Calculated properties

Task: estimate the DFT-r2SCAN result for the 13 O atoms (those within 4 Å of the defect) at an O vacancy (charge 0; the missing O was bonded to 1 In, 1 Ga and 1 Zn; nearest metals In at 1.8 Å, Ga at 2.0 Å, Zn at 2.2 Å, In at 3.3 Å and In at 3.5 Å) in amorphous mixed oxide of indium, gallium and zinc in the atomic proportions 2:3:1 (remark: not checked against measurements; a learned potential made the glass; includes a lasting rearrangement of the glass).
Answer: average initial-state O 1s core-level binding energy shift relative to the same atoms in the defect-free structure -0.15 eV

Q: What does DFT-r2SCAN give for the 11 non-hydroxyl O atoms (those within 4 Å of the defect) at interstitial H (charge +1; as a hydroxyl; nearest metals Zn at 2.4 Å, Zn at 2.4 Å, Zn at 2.5 Å, Zn at 2.7 Å and In at 2.7 Å) in amorphous mixed oxide of indium, gallium and zinc in the atomic proportions 1:1:4 (remark: not checked against measurements; a learned potential made the glass; without the cell's charged background, about 0.2 eV higher per unit of positive charge)?
A: The average initial-state O 1s core-level binding energy shift relative to the same atoms in the defect-free structure is 0.14 eV.

Task: estimate the DFT-r2SCAN result for the 108 O atoms in a-In-Ga-O (cation ratio In:Ga = 2:1) (quenched sample no. 7, free of defects) (remark: not checked against measurements; a learned potential made the glass).
Answer: initial-state contribution to the oxygen 1s binding-energy shift, averaged over the 24 sites bonded to 2 indium and 1 gallium atoms and referenced to the average of all oxygen sites -0.20 eV, initial-state contribution to the oxygen 1s binding-energy shift, averaged over the 8 sites bonded to 2 indium and 2 gallium atoms and referenced to the average of all oxygen sites 0.26 eV, average initial-state O 1s binding energy shift of the 16 atoms coordinated by 3 In, relative to the average over all O atoms -0.34 eV, initial-state contribution to the oxygen 1s binding-energy shift, averaged over the 28 sites bonded to 3 indium and 1 gallium atoms and referenced to the average of all oxygen sites 0.16 eV, average initial-state O 1s binding energy shift of the 14 atoms coordinated by 4 In, relative to the average over all O atoms 0.07 eV and initial-state contribution to the oxygen 1s binding-energy shift, averaged over the 14 sites bonded to 1 indium and 2 gallium atoms and referenced to the average of all oxygen sites 0.09 eV

Task: estimate the DFT-r2SCAN result for the 11 O atoms (those within 4 Å of the defect) at an O vacancy (charge +2; the missing O was bonded to 3 In; nearest metals In at 2.0 Å, In at 2.5 Å, In at 3.4 Å, In at 3.5 Å and In at 3.7 Å) in amorphous In-Zn oxide (In:Zn = 2:1) (remark: not checked against measurements; a learned potential made the glass; without the cell's charged background, about 0.2 eV higher per unit of positive charge).
Answer: average initial-state O 1s core-level binding energy shift relative to the same atoms in the defect-free structure 0.07 eV

Task: estimate the DFT-r2SCAN result for the 12 O atoms (those within 4 Å of the defect) at an O vacancy (charge 0; the missing O was bonded to 2 In and 2 Zn; nearest metals Zn at 1.7 Å, In at 2.1 Å, In at 2.1 Å, Zn at 2.7 Å and Zn at 3.3 Å) in a-In-Zn-O (cation ratio In:Zn = 1:2) (remark: not checked against measurements; a learned potential made the glass; it may ionize in a larger cell).
Answer: average initial-state O 1s core-level binding energy shift relative to the same atoms in the defect-free structure 0.04 eV

Q: What does DFT-r2SCAN give for the 14 non-hydroxyl O atoms (those within 4 Å of the defect) at interstitial H (charge -1; as a hydroxyl; nearest metals Ga at 2.5 Å, In at 2.7 Å, Ga at 2.8 Å, Ga at 3.0 Å and In at 3.1 Å) in a-In-Ga-O (cation ratio In:Ga = 1:2) (remark: not checked against measurements; a learned potential made the glass; metals trap two of the electrons, and in HSE06 such forms are almost never as stable as charge +1; without the cell's charged background, about 0.2 eV higher per unit of positive charge)?
A: The average initial-state O 1s core-level binding energy shift relative to the same atoms in the defect-free structure is -0.09 eV.

Task: estimate the DFT-r2SCAN result for the 10 non-hydroxyl O atoms (those within 4 Å of the defect) at interstitial H (charge -1; as a hydroxyl; nearest metals Ga at 2.3 Å, Ga at 2.3 Å, Zn at 3.0 Å, Ga at 3.0 Å and Ga at 3.1 Å) in a-Ga-Zn-O (cation ratio Ga:Zn = 5:1) (remark: not checked against measurements; a learned potential made the glass; the structure isn't a minimum in HSE06; metals trap two of the electrons; without the cell's charged background, about 0.2 eV higher per unit of positive charge).
Answer: average initial-state O 1s core-level binding energy shift relative to the same atoms in the defect-free structure -0.17 eV

Q: What does DFT-r2SCAN give for the 12 O atoms (those within 4 Å of the defect) at an O vacancy holding one H (charge +1; as H on metal; the missing O was bonded to 2 In and 2 Ga; nearest metals Ga at 1.8 Å, Ga at 2.1 Å, In at 2.5 Å, In at 2.6 Å and In at 3.6 Å) in amorphous mixed oxide of indium, gallium and zinc in the atomic proportions 3:2:1 (remark: not checked against measurements; a learned potential made the glass; without the cell's charged background, about 0.2 eV higher per unit of positive charge)?
A: The average initial-state O 1s core-level binding energy shift relative to the same atoms in the defect-free structure is 0.13 eV.

Task: estimate the DFT-r2SCAN result for the 11 non-hydroxyl O atoms (those within 4 Å of the defect) at interstitial H (charge -1; as a hydroxyl; nearest metals In at 2.5 Å, In at 2.7 Å, In at 2.9 Å, In at 2.9 Å and In at 3.1 Å) in In$_2$O$_3$ in the amorphous phase (remark: not checked against measurements; a learned potential made the glass; the structure isn't a minimum in HSE06; it may ionize in a larger cell; metals trap two of the electrons, and in HSE06 such forms are almost never as stable as charge +1; without the cell's charged background, about 0.2 eV higher per unit of positive charge).
Answer: average initial-state O 1s core-level binding energy shift relative to the same atoms in the defect-free structure -0.13 eV

Q: What does DFT-r2SCAN give for the 16 O atoms (those within 4 Å of the defect) at an O vacancy with one H 2.4 Å away (charge -1; as H on metal; the missing O was bonded to 2 Ga and 1 Zn; the metals nearest to the vacant site are Zn at 1.4 Å, Ga at 1.4 Å, Ga at 2.0 Å, Zn at 3.4 Å and Zn at 3.7 Å) in amorphous phase of InGaZnO$_4$ (3 K/ps quench) (remark: not checked against measurements; a learned potential made the glass; it may ionize in a larger cell; metals trap two of the electrons, and in HSE06 such forms are almost never as stable as charge +1; without the cell's charged background, about 0.2 eV higher per unit of positive charge)?
A: The average initial-state O 1s core-level binding energy shift relative to the same atoms in the defect-free structure is -0.11 eV.

Q: What does DFT-r2SCAN give for the 14 O atoms (those within 4 Å of the defect) at an O vacancy (charge +2; the missing O was bonded to 1 In and 2 Ga; nearest metals Ga at 1.9 Å, In at 2.2 Å, Ga at 2.3 Å, Ga at 3.2 Å and Ga at 3.3 Å) in a-In-Ga-O (cation ratio In:Ga = 1:5) (remark: not checked against measurements; a learned potential made the glass; without the cell's charged background, about 0.2 eV higher per unit of positive charge)?
A: The average initial-state O 1s core-level binding energy shift relative to the same atoms in the defect-free structure is 0.05 eV.

Q: What does DFT-r2SCAN give for the 10 O atoms (those within 4 Å of the defect) at an O vacancy (charge +2; the missing O was bonded to 4 In; nearest metals In at 2.1 Å, In at 2.2 Å, In at 2.5 Å, In at 2.6 Å and Zn at 3.4 Å) in amorphous mixed oxide of indium, gallium and zinc in the atomic proportions 10:1:1 (remark: not checked against measurements; a learned potential made the glass; without the cell's charged background, about 0.2 eV higher per unit of positive charge)?
A: The average initial-state O 1s core-level binding energy shift relative to the same atoms in the defect-free structure is 0.23 eV.

Task: estimate the DFT-r2SCAN result for the 14 O atoms (those within 4 Å of the defect) at an O vacancy (charge 0; the missing O was bonded to 3 Ga; nearest metals Ga at 1.5 Å, Ga at 1.7 Å, Ga at 2.5 Å, Ga at 3.3 Å and Ga at 3.5 Å) in amorphous mixed oxide of indium, gallium and zinc in the atomic proportions 1:4:1 (remark: not checked against measurements; a learned potential made the glass).
Answer: average initial-state O 1s core-level binding energy shift relative to the same atoms in the defect-free structure -0.04 eV

Task: estimate the DFT-r2SCAN result for the 18 non-hydroxyl O atoms (those within 4 Å of the defect) at an O vacancy holding two H (charge +2; as one H on metal and a hydroxyl; the missing O was bonded to 3 In; nearest metals In at 2.0 Å, In at 2.1 Å, In at 2.3 Å, Zn at 3.4 Å and In at 3.6 Å) in a-In-Zn-O (cation ratio In:Zn = 5:1) (remark: not checked against measurements; a learned potential made the glass; without the cell's charged background, about 0.2 eV higher per unit of positive charge).
Answer: average initial-state O 1s core-level binding energy shift relative to the same atoms in the defect-free structure 0.24 eV

Task: estimate the DFT-r2SCAN result for the 12 O atoms (those within 4 Å of the defect) at interstitial H (charge -1; as H on metal; nearest metals Zn at 1.7 Å, Zn at 1.8 Å, Zn at 2.2 Å, Zn at 2.7 Å and Zn at 2.7 Å) in a-In-Zn-O (cation ratio In:Zn = 1:5) (remark: not checked against measurements; a learned potential made the glass; usually not the lowest form at this charge; without the cell's charged background, about 0.2 eV higher per unit of positive charge).
Answer: average initial-state O 1s core-level binding energy shift relative to the same atoms in the defect-free structure -0.21 eV

Q: What does PBEsol on HSE06 geometries give for the model's 3 O atoms bonded to two Hf and one Si in the amorphous SiO2 on the channel's lower face in a stack of HfO$_2$/SiO$_2$/Si$_{0.5}$Ge$_{0.5}$(001) (channel strained to Si) (remark: atoms' shifts narrowly missed their lab check; one small model of the interface; the alloy is an ordered stand-in; includes this model's interface dipole)?
A: The avg. initial-state O 1s CLS w.r.t. the average BE within a-SiO$_2$ on the upper channel face is 0.25 eV, the min. initial-state O 1s CLS w.r.t. the average BE within a-SiO$_2$ on the upper channel face is 0.09 eV and the highest O 1s binding-energy shift in the initial-state approximation, referenced to the average inside the amorphous SiO$_2$ on top of the channel is 0.42 eV.